Computed values

When a C atom (in C5H5Mg; bonded to H and 2 C; one of 3 alike) of the adsorbed product of the step N-H* + MgCp2 → N-Mg(C5H5)* + CpH on β-Si<sub>3</sub>N<sub>4</sub>(0001) termination carrying 6.0 NH<sub>2</sub> + 6.0 NH per nm² (surface coverage 0.67 nm⁻²) is calculated with PBEsol ΔSCF on r2SCAN+rVV10 geometries (remark: not checked against measurements; the product may have lower forms), the C 1s binding energy shift relative to C bonded to H, 2 C and Mg in gas-phase MgCp2 is -2.34 eV.